Calculated properties

* Zr3Ti2Sn3 in P63/mcm: r2SCAN free-carrier plasma frequency 2.26 eV, r.m.s. Fermi speed 2.80 ×10⁵ m/s, bulk resistivity × electron mean free path 28.5 ×10⁻¹⁶ Ω m², ω_p,min 1.97 eV, largest intraband plasma frequency 2.74 eV, resistivity scaling figure of merit ρλ for the best axis 19.7 ×10⁻¹⁶ Ω m²
* C11H12N2O in #4: r2SCAN+rVV10 modulus of rigidity 5.1 GPa, elastic modulus 13.6 GPa, Poisson ratio (ν) 0.32, density ρ 1.38 g/cm^3, bulk modulus B 12.4 GPa, elastic anisotropy (universal index) 0.84